Simulation summary

Task: estimate the r2SCAN result for Ba5Sr in No. 8.
Answer: PDOS(E_F) of barium 5d orbitals per eV per atom of Ba 0.32 and PDOS(E_F) of strontium 4d orbitals per eV per atom of Sr 0.22

Q: What does r2SCAN give for CuNi6Sb in No. 187?
A: The density of states at the Fermi level with spin-orbit coupling is 0.81 per eV per atom.

Task: estimate the r2SCAN result for IrO6PaRb in No. 74.
Answer: average Rb Bader charge 0.92 e, average Pa Bader charge 2.99 e, average Ir Bader charge 2.40 e and average O Bader charge -1.05 e

Q: What does r2SCAN give for Cu3Mg9Sr in No. 12?
A: The shear modulus G is 23.0 GPa, the elastic modulus is 59.1 GPa, the Poisson's ratio ν is 0.28, the D_calc is 3.07 g/cc, the bulk modulus is 45.4 GPa and the universal anisotropy index A^U is 0.66.